eta2-CuAl in C2/m, (011) top surface, current along [01-1], single crystal with fully diffuse surfaces by r2SCAN + a Boltzmann size-effect model (remark: not checked against measurements; its bulk resistivity comes from a calculation that missed its lab check) => ρ_film (5 nm, 295 K) 16.8 μΩ·cm, ρ_film (10 nm, 295 K) 10.9 μΩ·cm, ρ_film (20 nm, 295 K) 7.59 μΩ·cm
cubic LiCu2Si in Fm-3m, Fuchs–Sondheimer p = 0, no grain-boundary scattering, averaged over orientations by RPBE + a Boltzmann size-effect model (remark: not checked against measurements; its bulk resistivity comes from a calculation that missed its lab check) => ρ_film (5 nm, 295 K) 14.5 μΩ·cm, ρ_film (10 nm, 295 K) 10.4 μΩ·cm, ρ_film (20 nm, 295 K) 8.20 μΩ·cm, ρ_film (50 nm, 295 K) 6.79 μΩ·cm